Calculated properties

compound & case & theory & remark & initial-state Bader charge of Hf (no core hole) [e] & net Bader charge of the core-ionized hafnium atom, core-hole charge included [e] \\
\hline
OH-terminated amorphous HfO2 (6.7 OH nm⁻²) & surface Hf atom (bonded to 6 O, and to N of the adsorbate; 3.2 Å below the adsorbate-free surface's top heavy atom) beside intact adsorbed HNMe2, θ = 0.84 nm⁻² & r²SCAN on r²SCAN+rVV10 geometries & one small patch, and a learned potential made the glass & 2.62 & 2.76 \\